Computed values

| Compound | System | Theory | d(H–H) at the defect (64-site cell, 1 k-point) [angstrom] |
|---|---|---|---|
| AlAs | Hᵢ-Hᵢ complex, 0 charge state, pseudo-D2d | PBEsol at r2SCAN's lattice | 0.792 |